- MgZnTeSe (R3m, No. 160): r²SCAN κ_L along the highest-κ direction at 300 K (r2SCAN, BTE) 15.27 W/mK, r2SCAN isotope effect P = (κ_pure − κ_nat)/κ_nat on the lattice thermal conductivity at 300 K 5.36 %
- CaSnTeO6 (P312, No. 149): HSE calculated VBM–CBM gap 4.58 eV
- stibnite Sb2S3 (Pnma, No. 62): r2SCAN+rVV10 binding energy E_B of the indirect exciton screened by both electronic and ionic polarisation 0.0029 eV, E_B of the lowest-lying exciton with ionic screening included 0.00292 eV, radius of the lowest-energy exciton including ionic screening 45.7 Å, phonon energy ħω below which 90% of the lattice screening arises 38 meV, relative reduction in binding energy of the lowest exciton (direct or indirect) due to ionic screening 92 %
- β-K2SO4-type Ba2SiO4: HSE calculated VBM–CBM gap 6.42 eV